Within HSE06 with spin–orbit coupling, conduction electrons in triclinic B3Ba2O9ScZn (P-1, No. 2) is found to have a maximum PF/τ at 300 K of 3.2 ×10¹⁰ W/(m K² s), a maximum PF/τ at 600 K of 8.7 ×10¹⁰ W/(m K² s) and a maximum PF/τ at 900 K of 13 ×10¹⁰ W/(m K² s).
Within r2SCAN, rhombohedral MnO8Pd3 (R-3m, No. 166) (at 600 K) is found to have a lattice thermal conductivity along the a axis within a single 100 nm grain of 16 W m⁻¹ K⁻¹, a lattice thermal conductivity along the b axis within a single 100 nm grain of 16 W m⁻¹ K⁻¹ and an intragranular κ_lat along the c axis (grain size 100 nm) of 15 W m⁻¹ K⁻¹.